Calculated properties

F₈Na₂PuTh (space group #119) / r²SCAN / calculated band-gap energy (incl. SOC) 0.00 eV